{"formula": "m-hafnium oxide", "case": "Lu–Zr complex (Lu_Hf–Zr_Hf), charge +1, spin 1, about C1 symmetry, nucleus: Zr with 7 O at 2.07 to 2.18 Å, part of the defect, 3.69 Å from the atom with the most spin", "xc": "HSE06", "remark": "the isotropic part is numerically unsure by about 3 MHz; the isotropic part lacks core polarization", "⁹¹Zr isotropic hyperfine coupling constant [MHz]": 6.28}
{"formula": "cubic Al₈SbAs₇", "sg": "F4̄3m, #216", "case": "Cl incorporated on the Sb sublattice (Cl_Sb), ordered alloy", "xc": "DD-RSH-CAM", "remark": "a charge may not be stable", "transition level ε(+2/+1) measured from the VBM [eV]": 1.34, "transition level ε(+2/+1) measured down from the CBM [eV]": 0.44, "transition level ε(+1/0) measured from the VBM [eV]": 1.45, "donor ionization energy (+1/0) [eV]": 0.34}